non-crystalline Si3N4 with 4.3 surface NH2 and 4.3 surface NH per square nanometer, MoO2Cl2 adsorbed on a full inhibitor layer of phenol (bound by phenol → C6H5O* + H*; 1.7 per nm²), less one molecule per cell,, 1.16 nm² supercell; rev-vdW-DF2//r2SCAN+rVV10 (remark: not checked against measurements; one patch of a glass that a learned potential made; the slab has a lower form); adsorption energy for molecular (undissociated) adsorption, negative if favorable: -1.27 eV
non-crystalline SiO2 with 4.1 surface OH groups per square nanometer, HfI4 adsorbed on a full inhibitor layer of acetic acid (bound by AcOH + OH* → C2H3O2* + H2O; 3.4 per nm²), less one molecule per cell,, 1.45 nm² supercell; r2SCAN+rVV10 (remark: not checked against measurements; one patch of a glass that a learned potential made; the slab has a lower form); adsorption energy for molecular (undissociated) adsorption, negative if favorable: -1.39 eV
bare Ru(0001), bis(ethylcyclopentadienyl)ruthenium adsorbed on a full inhibitor layer of benzenethiol (bound by PhSH → C6H5* + S* + ½ H2; 1.9 per nm²), 1.57 nm² cell; r2SCAN+rVV10 (remark: not checked against measurements); adsorption energy for molecular (undissociated) adsorption, negative if favorable: -0.91 eV
bare (110) face of tungsten, MoOCl4 adsorbed on a full inhibitor layer of butanethiol (bound by BuSH → C4H9* + S* + ½ H2; 2.7 per nm²), less one molecule per cell,, 1.48 nm² supercell; optB88-vdW//r2SCAN+rVV10 (remark: not checked against measurements); adsorption energy for molecular (undissociated) adsorption, negative if favorable: -4.70 eV
clean TiN(100), tricarbonyl(1,3-cyclohexadiene)ruthenium adsorbed on a full inhibitor layer of butanal (bound by butanal → C4H7O* + ½ H2; 5.6 per nm²), less one molecule per cell,, 1.78 nm² supercell; optB88-vdW//r2SCAN+rVV10 (remark: not checked against measurements; its electronic state is in doubt); adsorption energy for molecular (undissociated) adsorption, negative if favorable: -0.76 eV
a-Al2O3 (7.2 OH/nm²) after the reaction O-H* + Ru(EtCp)2 → O-Ru(EtCp)* + EtCpH, H2 adsorbed, 1.11 nm² supercell; r2SCAN+rVV10 (remark: not checked against measurements; one patch of a glass that a learned potential made; the adsorbed molecule has a nearly broken bond; the slab has a lower form); adsorption energy for molecular (undissociated) adsorption, negative if favorable: -0.22 eV
bare (110) face of molybdenum, FC6H4NH2 adsorbed, 1.12 nm² supercell; RPBE//r2SCAN+rVV10 (remark: not checked against measurements); adsorption energy for molecular (undissociated) adsorption, negative if favorable: -1.08 eV
bare (111) face of copper, tetrakis(tert-butoxo)hafnium adsorbed, 1.48 nm² supercell; optB88-vdW//r2SCAN+rVV10 (remark: not checked against measurements); adsorption energy for molecular (undissociated) adsorption, negative if favorable: -1.29 eV